DFT results

| compound | space group | case | functional | remark | principal ¹⁷O hyperfine value (smallest in size) [MHz] | principal ¹⁷O hyperfine value (middle in size) [MHz] | principal ¹⁷O hyperfine value (largest in size) [MHz] | core-polarization part of the isotropic ¹⁷O hyperfine coupling [MHz] |
|---|---|---|---|---|---|---|---|---|
| quartz (silicon(IV) oxide) | P3_221 | V_{Si} defect, charge -3, spin 1/2, about C1 symmetry, nucleus: O with 2 Si at 1.61 to 1.62 Å, part of the defect, 3.55 Å from the atom with the most spin | HSE | HSE06, which gave the structure, may spread the hole too far | -0.25 | 0.26 | 0.31 | -0.02 |
| monoclinic HfO2 | P21/c | interstitial H next to interstitial H, charge -1, spin 1/2, about Ci symmetry, nucleus: O with 4 Hf at 2.13 to 2.28 Å, 2.73 Å from the atom with the most spin, mean of 2 alike | HSE | this charge is never the stable one | -1.44 | -1.67 | -9.48 | 1.73 |